DFT results

compound, space group, case, theory, remark, result
Hg5SSeTe3, "Cm, No. 8", "neutral mercury vacancy (VHg) (next to 4 Te), 30-atom supercell", optPBE-vdW, -, computed highest occupied to lowest unoccupied eigenvalue gap 0.000 eV
Ga4AlN3P2 (1 0 0), "C2, No. 5", t_film = 11.5 Å, PBEsol, -, avg. NN distance rNN 2.004 angstrom; separation of the film's two opposite outermost atomic planes 11.45 angstrom; minimum nearest-neighbour distance 1.845 angstrom
Ga6PAs5, "R3, No. 146", "neutral antisite phosphorus on the arsenic sublattice (PAs) (site 1 of 3), 24-atom supercell", HSE06, -, computed max. energy gap near EF 1.566 eV; computed highest occupied to lowest unoccupied eigenvalue gap 1.566 eV
Mg3YCu3 (0001), "P63/m, No. 176", t_film = 10.9 Å, r2SCAN+SOC, -, surface energy per unit area 1.1 J/m^2
YAuSi (10-10), "P-62m, No. 189", t_film = 6.0 Å, TM, doubtful: it includes the strain energy of another functional's geometry, surface energy per unit area 1.8 J/m^2
TiS3 (titanium trisulfide), -, "neutral antisite sulfur on the titanium sublattice (STi) in a sheet, 32-atom supercell", rev-vdW-DF2, doubtful, ionization energy 5.3 eV
Cs2U2O7 (cesium diuranate), "C2/m, No. 12", "barium-on-cesium substitution (BaCs), doped with 16.7% barium", HSE06, -, computed max. energy gap near EF 1.751 eV; computed highest occupied to lowest unoccupied eigenvalue gap 0.849 eV; total spin moment ms of the cell 1 μ_B; largest single-site spin moment (m_max) 1.028 μ_B
La2Sb (1 0 0), "I4/mmm, No. 139", t_film = 9.1 Å, r2SCAN, -, DOS within ~0.2 eV of EF 1.249 states/eV per atom
HfRh6Ga, "P4/mmm, No. 123", "neutral antisite rhodium on the hafnium sublattice (RhHf), 32-atom cell, chemical potentials of the pure elements", r2SCAN+D3(BJ)-ATM, -, formation enthalpy 3.3 eV
CaFeIrP2, I-4m2, -, PET-OMat-S (machine-learned potential), -, K0 91 GPa
ZrTi2In5 (1 0 0), "I4/mmm, No. 139", t_film = 4.3 Å, HSE06, doubtful: it includes the strain energy of another functional's geometry, surface energy per unit area 1.3 J/m^2
PtAg2 (1 0 0), "P2/m, No. 10", t_film = 13.9 Å, MS-B86bl, -, DOS within ~0.2 eV of EF 0.430 states/eV per atom